{"compound": "amorphous Al2O3 with 7.2 OH per nm²", "system": "reaction [C2H3O2]* + WCl5 → Cl* + [C2H3O2]WCl4* at a full inhibitor layer of acetic acid (bound by AcOH + OH* → C2H3O2* + H2O; 5.4 per nm²), 1.11 nm² cell, gas at 10 Pa", "method": "transition-state theory on rev-vdW-DF2//r2SCAN+rVV10", "remark": "not checked against measurements; from a constrained structure, not a true saddle; one patch of a glass that a learned potential made; other bonds change too; the reference layer relaxed to a lower form; the slab has a lower form; with estimated vibrations", "log10(k_−1/s⁻¹) for the reverse step at 400 °C": 3.4}
{"compound": "clean Cu(111)", "system": "reaction Hf(NMe2)4 → C8H23HfN4* + H* (by C-H scission; Hf(NMe2)4 = tetrakis(dimethylamido)hafnium) at a full inhibitor layer of pivalic acid (bound by tBuCOOH → C5H9O2* + ½ H2; 3.4 per nm²), less one molecule per cell,, supercell area 1.48 nm², p_gas = 10 Pa", "method": "transition-state theory on rev-vdW-DF2//r2SCAN+rVV10", "remark": "not checked against measurements; no path to this product was searched; the inhibitors move aside, over an unknown barrier; with estimated vibrations", "log10(k_−1/s⁻¹) for the reverse step at 250 °C": 6.7}
{"compound": "amorphous SiO2 with 4.1 OH per nm²", "system": "reaction [C4H9O3P]H* + Mo(NtBu)2(NMe2)2 → [C4H9O3P]Mo(NtBu)2(NMe2)* + HNMe2 (Mo(NtBu)2(NMe2)2 = bis(tert-butylimido)bis(dimethylamido)molybdenum) at a full inhibitor layer of butylphosphonic acid (bound by BuPO3H2 + OH* → PC4H10O3* + H2O; 3.4 per nm²), less one molecule per cell,, 1.45 nm² cell, gas at 10 Pa", "method": "transition-state theory on HSE06-D3(BJ)//r2SCAN+rVV10", "remark": "not checked against measurements; a chelated product may be lower; a lower path may exist; from a constrained structure, not a true saddle; one patch of a glass that a learned potential made; the slab has a lower form; the top may be a constrained point on the way into the layer; with estimated vibrations", "log10(k_−1/s⁻¹) for the reverse step at 250 °C": 0.5}
{"compound": "clean TiN(100)", "system": "reaction MoCl5 → MoCl4* + Cl* at a full inhibitor layer of methanethiol (bound by MeSH → CH3S* + ½ H2; 6.2 per nm²), less one molecule per cell,, supercell area 1.78 nm², p_gas = 10 Pa", "method": "transition-state theory on r2SCAN+rVV10", "remark": "not checked against measurements; from a constrained structure, not a true saddle; other bonds change too; the rate leaves out the wait in a deeper state, so may be far too fast; the top may be a constrained point on the way into the layer; with estimated vibrations", "log10(k_−1/s⁻¹) for the reverse step at 400 °C": 5.5}
{"compound": "a-HfO2 with an OH site density of 6.7 sites/nm²", "system": "reaction [C6H13S]* + HfCl4 → Cl* + [C6H13S]HfCl3 at a full inhibitor layer of hexanethiol (bound by HexSH + OH* → C6H13S* + H2O; 4.2 per nm²), supercell area 1.19 nm², p_gas = 10 Pa", "method": "transition-state theory on r2SCAN+rVV10", "remark": "not checked against measurements; from a constrained structure, not a true saddle; in the adsorbed product the ligand only bridges to the surface; one patch of a glass that a learned potential made; other bonds change too; the top may be a constrained point on the way into the layer; with estimated vibrations", "log10(k_−1/s⁻¹) for the reverse step at 250 °C": 5.7}
{"compound": "clean Mo(110)", "system": "reaction C4H9S* → C4H9* + S* at a full inhibitor layer of butanethiol (bound by BuSH → C4H9S* + ½ H2; 5.9 per nm²), slab cell with a surface area of 1.54 nm²", "method": "transition-state theory on r2SCAN+rVV10", "remark": "this method missed its lab check on layers' densities and losses; a structure isn't fully relaxed; the products may lie far above their lowest places", "log10(k_−1/s⁻¹) for the reverse step at 250 °C": 5.1}
{"compound": "clean W(110)", "system": "reaction Mo(cht)(CO)3 → Mo(cht)(CO)2* + CO* (Mo(cht)(CO)3 = tricarbonyl(cycloheptatriene)molybdenum) at a full inhibitor layer of bis(dimethylamino)dimethylsilane (bound by SiMe2(NMe2)2 → SiC4H12N* + C2H6N*; 1.3 per nm²), supercell area 1.48 nm², p_gas = 10 Pa", "method": "transition-state theory on r2SCAN+rVV10", "remark": "not checked against measurements; a spectator ligand has slipped on or left its metal; from a constrained structure, not a true saddle; the inhibitors move aside, over an unknown barrier; the rate leaves out the wait in a deeper state, so may be far too fast; the top may be a constrained point on the way into the layer; with estimated vibrations", "log10(k_−1/s⁻¹) for the reverse step at 250 °C": -22.7}
{"compound": "clean Ru(0001)", "system": "reaction MoCl5 → MoCl4* + Cl* at a full inhibitor layer of aniline (bound by aniline → C6H6N* + ½ H2; 1.9 per nm²), supercell area 1.57 nm², p_gas = 10 Pa", "method": "transition-state theory on rev-vdW-DF2//r2SCAN+rVV10", "remark": "not checked against measurements; an unconfirmed saddle; other bonds change too; the inhibitors move aside, over an unknown barrier; with estimated vibrations", "log10(k_−1/s⁻¹) for the reverse step at 400 °C": 6.6}
{"compound": "amorphous Si3N4 with 4.3 NH2 and 4.3 NH per nm²", "system": "reaction N-H* + Mo(NMe2)4 → N-Mo(NMe2)3* + HNMe2 (Mo(NMe2)4 = tetrakis(dimethylamido)molybdenum) at a full inhibitor layer of acetylacetone (enol) (bound by Hacac + NH2* → C5H7O2* + NH3; 3.4 per nm²), less one molecule per cell,, 1.16 nm² cell, gas at 10 Pa", "method": "transition-state theory on HSE06-D3(BJ)//r2SCAN+rVV10", "remark": "not checked against measurements; its edge-sharing tetrahedra may be unusually reactive; its electronic state is in doubt; one patch of a glass that a learned potential made; the slab has a lower form; with estimated vibrations", "log10(k_−1/s⁻¹) for the reverse step at 250 °C": 2.1}
{"compound": "Cu2O(100) with 5.6 bridging OH/nm² (model of native copper oxide)", "system": "reaction [C6H6N]* + MoCl5 → Cl* + [C6H6N]MoCl4 at a full inhibitor layer of aniline (bound by aniline + OH* → C6H6N* + H2O; 4.2 per nm²), supercell area 1.43 nm², p_gas = 10 Pa", "method": "transition-state theory on HSE06-D3(BJ)//r2SCAN+rVV10", "remark": "not checked against measurements; a surface atom is drawn up, over an unknown barrier; from a constrained structure, not a true saddle; in the adsorbed product the ligand only bridges to the surface; its electronic state is in doubt; other bonds change too; with estimated vibrations", "log10(k_−1/s⁻¹) for the reverse step at 400 °C": 5.9}